First-principles data

Crystal  Symmetry  System  Functional  E$_{form}$ [eV per atom]
Ta$_{3}$AuC$_{2}$Sb  P2$_{1}$/m  -  GGA-PBEsol  -0.49
NaHf$_{3}$SnB$_{5}$  P$\bar{3}$m1  -  r²SCAN  -0.83
Nb$_{5}$Sb$_{4}$  I4/m  -  r²SCAN  -0.37
Nb11WB12O  Pm  no spin  r²SCAN  -0.78
Ra$_{4}$TiO$_{6}$  C2/m  -  r²SCAN  -2.91
YCo2B2  I4/mmm  -  r²SCAN  -0.53
WCoSi  Ama2  -  r²SCAN  -0.39
Ba$_{2}$Ca$_{2}$Cu$_{2}$Ga$_{2}$O$_{6}$SeS  Pmma  -  r²SCAN  -2.16
Sr3LaH9  Pmma  -  r²SCAN  -0.63
YBi$_{3}$S$_{6}$  R$\bar{3}$m  -  r²SCAN+rVV10  -0.89
Ba$_{2}$Cu$_{2}$HfTe$_{5}$  C2/m  -  r²SCAN  -1.14
Ti5Ta2N8  P-1  -  GGA-PBEsol  -1.66
HgZn3Te4  Pmn21  -  r²SCAN+rVV10  -0.43
MgCoIr  Cmcm  -  r²SCAN  -0.22
WTeO$_{6}$  R$\bar{3}$  -  HSE  -1.42
Te$_{2}$Se  P$\bar{3}$m1  -  rev-vdW-DF2  0.02